DFT results

CsLiY2O4 (R3m, rhombohedral), element: Li, temperature: 600, vacancies: 2 by PET-MAD, by classical dynamics => log₁₀ of the lithium self-diffusion coefficient (or its upper limit) from molecular dynamics with a universal machine-learning potential at 600 K with 2% of Li sites vacant -5.13 cm²/s, log σ_ion (or upper bound) for Li from uMLIP MD at T = 600 K and 2% Li-site vacancy concentration -0.54 S/cm, Ea for Li diffusion (2% Li-site vacancies, uMLIP-MD) 0.21 eV